Calculated properties

SiP (silicon monophosphide) (R3m, #160), two-dimensional structure, thickness 1 layer / rVV10 / ionization energy 6.09 eV